First-principles data

* C on O's site with added H near the interface of amorphous SiO2 on amorphous InGaZnO4 (model 2), 1.7 Å into the amorphous SiO2 from interface 1: hybrid DFT (HSE06) (remark: one site in one model) net spin moment (charge state -1) 0.00 μB
* oxygen vacancy near the a-Al2O3/a-In3GaZn2O8 interface, interface 1, depth 2.6 Å into a-In3GaZn2O8, CN(In) = 3, CN(Zn) = 1: hybrid DFT (HSE06) (remark: one site in one model; the defect moves or rebonds away from this site) net spin moment (charge state +2) 0.00 μB, shortest distance across the vacancy, Zn-In (charge state +2) 3.46 Å
* a C vacancy near the interface of SiO2 on 4H-SiC(11-20), 5.3 Å into the 4H-SiC from interface 2, at a site bonded to 4 Si: hybrid DFT (HSE06) (remark: one site in one model) net spin moment (charge state +1) 1 μB, shortest distance across the vacancy, Si-Si (charge state +1) 3.01 Å, largest Hirshfeld spin of one atom, on Si (charge state +1) 0.15 μB
* bismuth atom replacing tin in a free-standing 1T-SnS2 monolayer: hybrid DFT (HSE06) (remark: such sites, shapes and spins missed their lab check) net spin moment (charge 0) 1 μB, distance from the Bi atom to its nearest neighbour, S (charge 0) 2.69 Å, Bader charge of the Bi atom (charge 0) 1.46 e, net spin moment (charge -1) 0.0 μB, distance from the Bi atom to its nearest neighbour, S (charge -1) 2.77 Å, Bader charge of the Bi atom (charge -1) 1.41 e
* interface between SiO2 and Si(110), Si dangling bond (backed by three Si, a centre of the Pb family) with added H near the interface, 0.9 Å on the silicon side of interface no. 2: hybrid DFT (HSE06) (remark: one site in one model) net spin moment (charge state 0) 0.00 μB
* NO/porous h-BN (one molecule, free-standing monolayer, one six-atom ring removed, one H on each of the 6 pore-edge atoms), at the top of the permeation barrier: RPBE-D3(0) on r2SCAN+rVV10 geometries (remark: the molecule can also react with the sheet) net spin moment 1 μB
* O vacancy with added N near the amorphous Al2O3/amorphous InGaZnO4 interface, depth in a-Al2O3 = 0.6 Å, relative to interface 1: hybrid DFT (HSE06) (remark: one site in one model) net spin moment (charge state -1) 0.00 μB, length of the N atom's shortest bond, to Al (charge state -1) 1.835 Å, intrinsic atomic orbital (IAO) charge of the N atom (charge state -1) -1.13 e
* an adatom of F on the Se face on free-standing monolayer MoSSe (Janus 2H): hybrid DFT (HSE06) (remark: such sites, shapes and spins missed their lab check) net spin moment (charge +1) 0.0 μB, distance from the F atom to its nearest neighbour, Se (charge +1) 1.74 Å, height of the F atom above the sheet's outer atomic plane (charge +1) 1.49 Å, Bader charge of the F atom (charge +1) -0.60 e, net spin moment (charge 0) 1 μB, distance from the F atom to its nearest neighbour, Se (charge 0) 1.96 Å
* N dangling bond (backed by two Si) near the interface of SiO2 on Si3N4 (model 2), depth in a-Si3N4 = 5.1 Å, relative to interface 1: hybrid DFT (HSE06) (remark: one site in one model) net spin moment (charge state 0) 1 μB, length of the N atom's shortest bond, to Si (charge state 0) 1.682 Å, intrinsic atomic orbital (IAO) charge of the N atom (charge state 0) -0.84 e, largest Hirshfeld spin of one atom, on N (charge state 0) 0.66 μB
* interstitial N inside the layer in free-standing monolayer 2H-MoSe2: hybrid DFT (HSE06) (remark: the same atoms are lower as another defect; the spin is unsure; such sites, shapes and spins missed their lab check) net spin moment (charge -1) 0.0 μB
* single NO molecule on a pristine freestanding hexagonal SiO2 bilayer, in its physisorption well on the way in: HSE06-D3(BJ) on r2SCAN+rVV10 geometries net spin moment 1 μB, theoretical gap between the filled and empty levels at Γ (in a periodic sheet of 84 atoms) 2.81 eV
* gold atom replacing selenium in a free-standing 1T-PtSe2 monolayer: hybrid DFT (HSE06) (remark: such sites, shapes and spins missed their lab check) net spin moment (charge -1) 2 μB, distance from the Au atom to its nearest neighbour, Pt (charge -1) 2.67 Å, Bader charge of the Au atom (charge -1) 0.01 e